Calculated properties

The reaction Ru(tmm)(CO)3 → Ru(tmm)(CO)2* + CO (Ru(tmm)(CO)3 = tricarbonyl(trimethylenemethane)ruthenium) at a full inhibitor layer of (dimethylamino)trimethylsilane (bound by SiMe3(NMe2) + H* → SiC3H9* + C2H7N; 2.8 per nm²) on a-SiO<sub>2</sub> slab with 4.1 surface OH per nm² (supercell area 1.45 nm², p<sub>gas</sub> = 10 Pa) was studied in transition-state theory on r2SCAN+rVV10 (remark: not checked against measurements; from a constrained structure, not a true saddle; one patch of a glass that a learned potential made; the slab has a lower form; with estimated vibrations), where its Arrhenius activation energy E<sub>a</sub> with the adsorbed state as initial state, T = 250 °C equals 3.30 eV, its log10(A / s⁻¹) for the reaction from the adsorbed state at 250 °C equals 11.9, its base-10 logarithm of the unimolecular rate constant from the adsorbed state in s⁻¹ at 250 °C equals -19.8 and its decadic logarithm of the reaction probability per incident molecule at 250 °C equals -33.4.